DFT results

P213 RuSi(100) grown on Fm-3m BaSe(100) by r2SCAN+rVV10 with HSE06 band edges → valence band lineup (RuSi measured from BaSe) 1.11 eV, conduction band lineup (RuSi measured from BaSe) -0.86 eV
P42/mnm IrO2(100) on Cmce P(010) by r2SCAN+rVV10 with HSE06 band edges (remark: this method failed a lab check: a barrier's change between two metals on one substrate) → n-type Schottky barrier -0.05 eV, p-type Schottky barrier 0.44 eV
two-layer NbCrSe5 slab by r2SCAN+rVV10 (remark: this method failed a lab check: work of separation) → separation energy per unit area 0.435 J m⁻²
I41/amd Sn(100) on P6222 CrSi2(10-10) by r2SCAN+rVV10 → d_min (film–substrate) 2.59 Å
Fm-3m MnO(100) grown on I-4 ZnGa2Te4(100) by r2SCAN+rVV10 with HSE06 band edges → valence band lineup (MnO measured from ZnGa2Te4) -0.99 eV, conduction band lineup (MnO measured from ZnGa2Te4) 0.48 eV
R-3m Sb2Te3(0001)/Pnma Sb2S3(100) stack by r2SCAN+rVV10 → work of separation per unit area 0.23 J m⁻², d_min (film–substrate) 3.56 Å, interface dipole (ID) -0.06 eV
Se segregated at the SiO2/Si(110) interface on the Si site, abrupt interface model, impurity sheet density 1.59×10¹⁴ cm⁻² by r2SCAN (remark: another sort of site lies lower; energies inside the oxide are probably several eV too high; an idealized interface; this method failed its lab check) → relative energy when substituting for Si in the bulk-like region of Si (main interface site = 0) 1.19 eV, relative energy when substituting for Si in the 5th Si atomic layer (main interface site = 0) 1.24 eV, E(Si site, 3rd atomic layer of Si) − E(main interface site) 1.11 eV, energy at the substitutional site in the second Si atomic layer relative to the main interface site 1.08 eV, energy with respect to the main interfacial site when replacing Si in the first atomic layer of silicon 0.00 eV, E(X_O, interface) − E(X, main interface site) -1.39 eV
crystalline Mo/a-HfO2 interface by r2SCAN with HSE06 band edges (remark: a learned potential made the glass; doubtful) → p-type Schottky barrier 3.888 eV
Zn(0001) on MgSiN2(100) (β-NaFeO2 structure) by r2SCAN+rVV10 (remark: this method failed its lab check) → interface separation energy 1.40 J m⁻², wetting angle 0 °
F-43m GaAs(110) grown on P-4m2 AlInAs2(100) [zincblende (110)], coincidence cell 3 by r2SCAN+rVV10 with dielectric-dependent hybrid r2SCAN band edges (remark: this method missed its lab check) → valence band lineup (GaAs measured from AlInAs2) 0.22 eV, conduction band lineup (GaAs measured from AlInAs2) -0.02 eV
P-6m2 MoP(10-10)/Fm-3m MgS(100) stack by r2SCAN+rVV10 → d_min (film–substrate) 2.23 Å, interface dipole (ID) 1.35 eV
VRh3/CdZnTe2(001) interface by r2SCAN with HSE06 band edges (remark: this method failed its lab check) → n-type Schottky barrier 0.91 eV, p-type Schottky barrier 0.56 eV
P63/mmc Nb2GaC(0001)/Fm-3m MgS(100) stack by r2SCAN+rVV10 (remark: this method failed a lab check: work of separation) → work of separation per unit area 1.80 J m⁻²
R-3m Bi3Se4(0001)/I-42d AgGaTe2(101) stack by r2SCAN+rVV10 → d_min (film–substrate) 2.82 Å, interface dipole (ID) -0.09 eV
IrSi/Si(001) interface, with Mg segregation by r2SCAN with HSE06 band edges (remark: this method failed its lab check) → n-type Schottky barrier 0.65 eV, p-type Schottky barrier 0.47 eV
Sc2Sb/3C-SiC(001) interface by r2SCAN → specific interfacial energy 0.89 J m⁻²
two-layer MoZnTeO6 slab by r2SCAN+rVV10 (remark: this method failed a lab check: normal stiffness) → normal traction–separation stiffness 111.9 GPa/nm
Fd-3m HfMo2(110)/F-43m ZnS(110) stack by r2SCAN+rVV10 (remark: this method failed a lab check: work of separation) → work of separation per unit area 2.67 J m⁻²
Mo3Ga on GaN(10-10) by r2SCAN with HSE06 band edges (remark: this method failed its lab check) → n-type Schottky barrier 0.78 eV, p-type Schottky barrier 2.37 eV
Pnma GeS(100)/Pm-3m RbCaF3(100) stack by r2SCAN+rVV10 → work of separation per unit area 0.40 J m⁻², d_min (film–substrate) 2.82 Å, interface dipole (ID) 0.48 eV
I222 Ag2BaSnS4(001) on Fm-3m PbSe(100) by r2SCAN+rVV10 → work of separation per unit area 0.36 J m⁻², d_min (film–substrate) 2.97 Å, interface dipole (ID) 0.19 eV
Pm-3m YZn(110)/P-6m2 LiPd(10-10) stack by r2SCAN+rVV10 → work of separation per unit area 3.37 J m⁻², d_min (film–substrate) 2.62 Å, contact potential difference V_CPD -0.80 eV
P63/mmc Pt2B(0001)/P-62m SrAs(10-10) stack by r2SCAN+rVV10 → d_min (film–substrate) 2.49 Å, interface dipole (ID) 2.68 eV
I-43d Y2C3(100)/I41/amd BaCu2O2(001) stack by r2SCAN+rVV10 → d_min (film–substrate) 1.97 Å, interface dipole (ID) 1.11 eV
LaGe/BP(001) interface by r2SCAN → specific interfacial energy 0.02 J m⁻²
Au3Cu/GaAs(001) interface by r2SCAN → specific interfacial energy 0.63 J m⁻²
crystalline Nb3YN4/a-Al2O3 interface, with 7 interfacial O atoms per nm² by r2SCAN with HSE06 band edges (remark: a learned potential made the glass; doubtful) → p-type Schottky barrier 3.024 eV
Hf5Si3/Si(111) interface, with Ba segregation by r2SCAN → specific interfacial energy 0.88 J m⁻²
Ni5Ga3/O-terminated diamond(001) interface by r2SCAN with HSE06 band edges (remark: this method failed its lab check) → n-type Schottky barrier 3.32 eV, p-type Schottky barrier 1.97 eV
Cmc21 BaMgF4(010) with a P63/mmc Ti3Al(0001) overlayer by r2SCAN+rVV10 with HSE06 band edges (remark: this method failed a lab check: a barrier's change between two metals on one substrate) → n-type Schottky barrier 1.85 eV, p-type Schottky barrier 7.62 eV
P63/mmc WSe2(0001) grown on I4/mmm Tb2O2Te(101) by r2SCAN+rVV10 with HSE06 band edges (remark: 4f levels left out) → valence band lineup (WSe2 measured from Tb2O2Te) -0.99 eV, conduction band lineup (WSe2 measured from Tb2O2Te) -1.33 eV
R-3 NaBiO3(0001) grown on I41/amd ScPO4(110) by r2SCAN+rVV10 with HSE06 band edges → valence band lineup (NaBiO3 measured from ScPO4) 1.49 eV, conduction band lineup (NaBiO3 measured from ScPO4) -2.58 eV